First-principles data

crystal  symmetry  case  theory  remark  result
the reaction MoOCl3* → MoCl3* + O* on Mo(110) precovered with 23.2 B per nm²  -  1.12 nm² cell  RPBE//rev-vdW-DF2  the barrier may be too high, as the path starts above the reactants' lowest state  intrinsic activation energy of the surface step, from the adsorbed reactant 0.88 eV; ETS − E(gas-phase reactant) -0.71 eV; ETS(covered) − ETS(clean), both relative to the gas phase 2.01 eV
a-Ga2O3 with interstitial H  -  -  DD-PBE0 + transition-state theory with r2SCAN prefactors  a learned potential made the glass; the activation energy is too high, to judge by measurements  sample-to-sample σ of the diffusion activation energy Ea(D), charge +1, temperature range 100–400 °C 0.23 eV
polar o-phase (Pca21) ZrO2 (011) film with 12 layers of metal ions and vacuum on both sides  -  P along [001], double-sided H2O adsorption (3 per face) with 1 H⁺ removed at P+ and re-adsorbed at P−, all per 38 Å² cell  r2SCAN+rVV10  not checked against measurements; some molecules are loosely bound and turn easily; sensitive to the arrangement of H; the k-mesh can miss a band edge  χ (bulk CBM, P⁺ surface) 1.68 eV; χ (bulk CBM, P⁻ surface) 2.25 eV
cubic In2O3  -  complex formed by a Hf substitutional on In and the O self-interstitial, charge 0, spin 1/2, on the In site with 6 O at a mean 2.19 Å, about C1 symmetry, nucleus: O with 1 Hf at 2.07 Å, 1 O at 2.09 Å and 2 In at 2.09 to 2.19 Å, 2.09 Å from the atom with the most spin  DD-PBE0 on HSE06 geometries  this charge is never the stable one  a_iso(¹⁷O) -75.8 MHz; electron–nuclear dipolar coupling constant T for ¹⁷O (A∥ = A_iso + 2T) -64.7 MHz; ¹⁷O quadrupolar coupling constant CQ -3.83 MHz; local spin population from Voronoi analysis 0.390 electrons
Re  P63/mmc  free-standing 2.95 nm thick (10-11) film, 28 atomic layers, both faces Re-terminated and cut 0.35 Å above the next layer  r²SCAN  this method missed its lab check on elements' work functions  work function Φ 5.00 eV
aqueous conversion of [Hg(C2O4)2(H2O)2]²⁻ (distorted square pyramidal, singlet, ligand bound by 3 carboxyl O) to [Hg(C2O4)2(H2O)]²⁻ (square pyramidal, singlet, ligand bound by 4 carboxyl O)  -  balanced by liquid water; ligand, in any protonation state: oxalate  PBE0-D3(BJ)/SMD//B3LYP-D4 with no outer waters  not checked against measurements  ΔG°(25 °C) -13.5 kJ/mol
hydroxylated wurtzite ZnO(0001) surface with 5.6 OH per nm² in bridge sites  -  N atom (in C4H12GaN2; bonded to 2 C and Ga, and to Zn of the surface) of the adsorbed product of the step O-H* + Ga(NMe2)3 → O-Ga(NMe2)2* + HNMe2, θ = 0.92 nm⁻²  r2SCAN+rVV10  the slab has an unscreened polarization field; the product may have lower forms  shortest N–C bond length 1.46 angstrom; N-C bond length (max) 1.47 angstrom; internuclear distance of the nitrogen-gallium bond 2.00 angstrom; N(adsorbate)-Zn(surface) bond distance 2.03 angstrom; height relative to the topmost heavy atom of the surface before adsorption 0.9 angstrom
surface reaction Rh(CH2CHCH2)3_ads → Rh(CH2CHCH2)2(CH2CHCH)_ads + H_ads on Rh(111) with 10.2 × 10¹⁴ cm⁻² of preadsorbed O  -  surface cell area 1.57 nm²  RPBE//rev-vdW-DF2  any barrier to entering the layer is left out  ETS − E(gas-phase reactant) 1.22 eV
SrO-terminated (001) surface of tetragonal SrTiO3, bare before adsorbing 14.9 HCl per nm²  -  removal of one surface atom as TiCl4(g), 1.21 nm² surface cell  RPBE//r2SCAN+rVV10  not checked against measurements; a lower structure may exist; a rebuilt layer, which a real surface needn't reach; an upper bound  ΔE_removal at the most favorable site found, with any ligands drawn from the surface 2.48 eV
reaction Al(CH3CH(CH2)CH3)2Cl* → Al(CH3CH(CH2)CH3)Cl* + CH3CH(CH2)CH3* on Al/Cu-terminated η2-CuAl(001) (axes b < c < a)  -  -  rev-vdW-DF2  this method puts whole depositions too far uphill  reaction energy with each species adsorbed separately -0.17 eV
amorphous InGaZnO_x (In/Ga/Zn molar ratio 1/3/2)  -  O atom (bonded to 2 Ga and 1 Zn; to 3 Ga and 1 Zn without the defect; 2.42 Å from the defect) at an O vacancy (charge +2; the missing O was bonded to 3 Ga and 1 Zn; nearest metals Ga at 2.1 Å, Ga at 2.3 Å, Ga at 2.3 Å, Zn at 2.4 Å and Ga at 3.0 Å)  r²SCAN  such values missed their lab check; a learned potential made the glass; the sign means little, as η is near 1  ¹⁷O C_Q -3.25 MHz; quadrupole asymmetry parameter η 0.96
bare RuO2(110)  -  reaction H2O → OH* + H* (dissociative adsorption), 1.18 nm² cell  r2SCAN+rVV10  r2SCAN+rVV10's magnetism here may be an artefact  ZPE correction to the activation barrier, relative to the adsorbed state -0.12 eV; zero-point energy correction to the transition-state energy relative to the separated reactants 0.01 eV; zero-point energy correction to the adsorption energy before reaction 0.13 eV; change in the product's energy relative to the separated reactants on including ZPE 0.10 eV
clean Ge(111)-(2×2) adatom reconstruction  -  reaction AsH2C(CH3)3(g) → AsHC(CH3)3* + H* (dissociative adsorption; AsHC(CH3)3 goes to the Ge rest atom and H to the Ge adatom) at an adatom and the nearest rest atom (bare Ge and bare Ge), 1.66 nm² surface cell  rev-vdW-DF2//r2SCAN+rVV10  r2SCAN+rVV10 missed its lab check on barriers  forward reaction barrier from the adsorbed state 0.13 eV; ETS − E(separated reactants) -0.21 eV; reverse activation energy 0.70 eV; effective energy barrier (largest climb from any state to any later state on the path) 0.13 eV
reaction Ru(cymene)(chd)* → Ru(cymene)* + chd* on Ru(0001) precovered with 7.5 O per nm²  -  1.59 nm² cell, chd: 1,3-cyclohexadiene, cymene: p-cymene  optB88-vdW//rev-vdW-DF2  the same calculation in rev-vdW-DF2 missed its lab check on clean surfaces' barriers; includes a transfer of charge that depends on the cell, and is probably overstated; the path may rise further; only an estimate, as no saddle converged  intrinsic activation energy of the surface step, from the adsorbed reactant 0.88 eV
cubic AlAs  F-43m, No. 216  As PKA, 144-atom simulation box at 0 K, 4 bonded Al neighbours, knock-on along [-0.2 -1 -0.57] at 29° to the direction towards one of them, Al atom 2.1 Å forward along the recoil axis and 1.2 Å off it  r2SCAN molecular dynamics  -  maximum PKA displacement at a recoil energy of 6.91 eV 1.43 angstrom; maximum PKA displacement at a recoil energy of 8.29 eV 1.66 angstrom; maximum PKA displacement at a recoil energy of 9.95 eV 1.96 angstrom; maximum PKA displacement at a recoil energy of 11.9 eV 2.40 angstrom; maximum PKA displacement at a recoil energy of 14.3 eV 3.11 angstrom; maximum PKA displacement at a recoil energy of 17.2 eV 3.52 angstrom
reaction HfH(cyclo[CCHCHCHCH])Cp(NH)Cl* → HfH(cyclo[CCHCHCHCH])CpCl* + NH* on Hf/N-terminated HfN(100)  -  -  harmonic transition-state theory on rev-vdW-DF2  this method missed its lab check on barriers; the barrier may be too low, as DFT didn't follow the whole path  decadic logarithm of the forward rate coefficient in s⁻¹ at 200 °C -9.0; decadic logarithm of the forward rate coefficient in s⁻¹ at 300 °C -5.2; decadic logarithm of the forward rate coefficient in s⁻¹ at 400 °C -2.5; lg(k_rev/s⁻¹) at 300 °C, site-normalised, unit coverages 6.4
GaN capped with Si3N4 on its polar surfaces  -  N atom (bonded to 1 H at 1.02 Å and 3 Ga at 1.93 to 1.95 Å; bonded to the added H; 0.9 Å into the GaN from the interface at the N face (000-1) of GaN) at interstitial H (charge +1; 0.2 Å into the amorphous Si3N4 from the interface at the N face (000-1) of GaN) in a stack  HSE06 ΔSCF  atoms' shifts narrowly missed their lab check; one small model of the interface  ΔBE (N 1s, same atom, with defect minus without) 2.65 eV
fluorinated monoclinic HfO2(-111), with 18.3 F per nm²  -  reaction Hf* + F* + Si(CH3)3(OCH3)(g) → Hf(OCH3)* + SiF(CH3)3(g) at a top Hf atom (originally bonded to 6 F; already out on the surface, 6.3 Å from its lattice site), in a rebuilt form of the surface, 1.31 nm² cell  r2SCAN+rVV10  not checked against measurements; includes a rearrangement of the surface; the surface has many rebuilt forms, and lower ones may exist; the surface is metastable, as it has a lower form  ligand uptake energy (negative = exothermic) -0.54 eV
hydroxylated hexagonal La2O3(0001) surface with 10.0 OH/nm²  -  reaction O-TiCl3* + H2O → O-TiCl2(OH)* + HCl (co-reactant's ligand exchange; following O-H* + TiCl4 → O-TiCl3* + HCl; the grafted Ti is bonded to one O and two OH of the surface), 1.20 nm² surface cell  rev-vdW-DF2//r2SCAN+rVV10  r2SCAN+rVV10 missed its lab check on barriers; the barrier may be largely the molecule's release from another site  forward reaction barrier from the adsorbed state 0.95 eV; ETS − E(separated reactants) 0.05 eV; activation energy of the reverse reaction starting from an intermediate 0.82 eV; overall reaction barrier, maximum energy rise from any state to a subsequent state, including product desorption 1.39 eV
β-Si3N4  -  complex formed by a N monovacancy and H at an interstitial site, N sublattice position coordinated by 3 Si atoms, mean separation 1.73 Å, total spin magnetization 0 μB (charge state +2), 1 μB (charge state +1)  HISS  one charge is never the lowest (negative U); one vibration describes it poorly; such values missed their lab check  Huang–Rhys factor in charge state +2, starting from the geometry of charge state +1 33; effective phonon energy ħΩ in charge state +2, along the +2/+1 configuration coordinate 48 meV; Huang–Rhys factor in charge state +1, starting from the geometry of charge state +2 20; effective phonon energy ħΩ in charge state +1, along the +2/+1 configuration coordinate 80 meV; photoluminescence linewidth at 0 K for recombination of a conduction-band electron with the defect in charge state +2 0.46 eV; full width at half maximum of the emission band at 0 K for hole capture at charge +1 0.62 eV
splitting of chemisorbed CH3CH2CH2N(CH3)CH3 into adsorbed CH3CHCH2N(CH3)CH3 and a hydrogen adatom on Al-terminated Ni2Al3(10-11)  -  -  harmonic transition-state theory on optB88-vdW//rev-vdW-DF2  the same calculation in rev-vdW-DF2 missed its lab check on barriers  decadic logarithm of the forward rate coefficient in s⁻¹ at 200 °C 3.1; decadic logarithm of the forward rate coefficient in s⁻¹ at 300 °C 4.6; decadic logarithm of the forward rate coefficient in s⁻¹ at 400 °C 5.8; lg(k_rev/s⁻¹) at 300 °C, site-normalised, unit coverages -2.0; reactive sticking coefficient at 300 °C (log10) -3.1
SiH4 adsorbed on a PtSi(011) slab (axes b < a < c), Si-terminated and precovered with 17.7 Pt per nm²  -  surface cell area 1.58 nm²  optB88-vdW//rev-vdW-DF2  the same calculation in rev-vdW-DF2 missed its lab check on clean surfaces; an adsorbed state may be short-lived; it may split as it lands  surface binding energy of the adsorbate, Eb (negative if bound) -0.32 eV; change in adsorbate binding energy from the clean surface (positive = weakened, negative = strengthened) -0.04 eV
(101) surface of α-cristobalite SiO2 with 4.9 Q³ silanols/nm²  -  band of the Hf-O stretch of O bonded to Hf and La (mixed with the Si-O stretch of OH bonded to Hf and Si; one mode per cell) at the reacting site after the step La-O-H* + HfCl4 → La-O-HfCl3* + HCl (earlier: LaCp3 binds at O-H and loses Cp as CpH, then H2O replaces the grafted group's Cp with OH, releasing CpH (twice)), cell area 1.6 nm²  rev-vdW-DF2  such values missed their lab check in r2SCAN+rVV10; the product may have lower forms  ω_harm 780 cm⁻¹
interfacial N dangling bond backed by three Ga, with F added, in Si3N4 on the polar faces of Al0.25Ga0.75N  -  1.0 Å inside Al0.25Ga0.75N from interface 2, Si3N4/Al0.25Ga0.75N on the (000-1) N face  r²SCAN  one site in one model; shallow levels aren't counted; a lower structure may be missing; the passivant doesn't stay bonded at the defect; the defect moves or rebonds away from this site; a nearby site is lower; a lower state of another sort isn't counted; its depth differs with its charge  stable charge state at the VBM of Al0.25Ga0.75N 0.00 e; q(EF = E_CBM), Al0.25Ga0.75N -2 e
amorphous In-Ga-O with In:Ga = 1:5  -  O atom (bonded to 3 Ga; 3.87 Å from the defect) at interstitial H (charge -1; as H on metal; nearest metals Ga at 1.6 Å, Ga at 2.3 Å, Ga at 2.4 Å, Ga at 2.9 Å and In at 3.2 Å)  r²SCAN  such values missed their lab check; a learned potential made the glass; usually not the lowest form at this charge  ¹⁷O C_Q 6.57 MHz; quadrupole asymmetry parameter η 0.52
Si  -  complex formed by C at an interstitial site and F at an interstitial site, μ_tot(q = 0) = 1 μB, μ_tot(q = -1) = 0 μB  r²SCAN  -  total mass-weighted distortion ΔQ (0/-1) 0.76 amu^½ Å; maximum ionic displacement between the 0 and -1 charge states 0.05 angstrom
amorphous SiO2 with one OH group to six Si (modelled as Si36O75H6)  -  one Cl2 molecule, at one cell's lowest site, centred 2.95 Å from the nearest atom of the undisturbed glass, closest contact Cl to O 2.91 Å  r2SCAN+rVV10  not checked against measurements; the glass is a bond-switching model  binding energy of the dissolved species in the host (free gas as zero, negative if bound) -0.36 eV; ZPE term in the dissolution energy 0.03 eV
monoclinic HfO2  -  complex formed by a Nb substitutional on Hf and a Si substitutional on Hf, charge state +1  r²SCAN  such values missed their lab check, which had only other elements  ΔEB(Hf 4f) w.r.t. perfect bulk (initial-state approx., 1 atom, 2.9 Å from defect center) 0.43 eV; ΔEB(Hf 4f) w.r.t. perfect bulk (initial-state approx., 1 atom, 4.5 Å from defect center) 0.49 eV; ΔEB(Hf 4f) w.r.t. perfect bulk (initial-state approx., 1 atom, 4.6 Å from defect center) 0.09 eV
4H-SiC (P63mc) with Te on 1.56% of the C sites (7.6×10²⁰ cm⁻³)  -  periodic array of neutral dopants, site beside 4 Si (hexagonal), at the undoped r2SCAN lattice, site symmetry m  r²SCAN  not checked against measurements; another form is close in energy, and other methods may prefer it  interatomic distance from Te averaged over its first nearest neighbors (1NN) 2.382 angstrom; shortest bond length around Te 2.343 angstrom; maximum nearest-neighbour distance of Te 2.492 angstrom; Te displacement from the substitutional site 0.16 angstrom; average distance from the original host atom to its nearest neighbors before substitution 1.886 angstrom; average relative change in lattice parameter for an unconstrained cell 0.551 %
cubic CaF2  Fm-3m, No. 225  cleavage fracture on (100) planes, fluorite structure, the atoms of one plane divided between the two faces, both surfaces F-terminated  r2SCAN+rVV10 on r2SCAN geometries  not checked against measurements; may depend on the slab's thickness  relaxed cleavage energy (sum over both faces, 1×1 cell) 2.35 J/m^2
atomic fluorine occupying a subsurface interstice of the stepped Ir(211) facet  -  1.4 F atoms/nm², lowest-energy site 2.15–4.3 Å below the surface  BEEF-vdW on rescaled rev-vdW-DF2 geometries  the same calculation in rev-vdW-DF2 missed its lab check on pure metals; metastable, as a structure with a displaced host atom lies over 1 eV lower  ΔE_abs(F) vs. HF(g) − ½ H2(g) (< 0 exothermic) 6.51 eV; relative energy (on-surface fluorine taken as zero) 6.87 eV
2H-MoTe2 (P63/mmc) with V on 3.12% of the Mo sites (4.1×10²⁰ cm⁻³)  -  bulk layered crystal, periodic array of neutral dopants, at the undoped r2SCAN+rVV10 lattice, no spin-orbit coupling  r2SCAN on r2SCAN+rVV10 geometries  the same calculation in HSE06 missed its lab check  rigid-band optical mass of the undoped host at the same hole density 1.33 m₀; bare plasma frequency ωp of the pristine host under rigid-band p-type doping to the same carrier density 0.649 eV